Simulation summary

| Formula | Space group | Case | Functional | Remark | Lattice thermal conductivity at 300 K (perpendicular to c) [W/(m K)] | Lattice thermal conductivity at 300 K (along c) [W/(m K)] |
|---|---|---|---|---|---|---|
| β-silicon nitride | P63/m | Cd_{Si}, charge -2, no free-carrier scattering, 1e20 defects/cm³ | HSE06 (partly with r2SCAN force constants) + T-matrix and Boltzmann transport | the same calculation in r2SCAN missed its lab check on dopants that give free carriers; the defect's scattering is probably a little low; this method makes the pure crystal's conductivity far too high | 43.1 | 76.4 |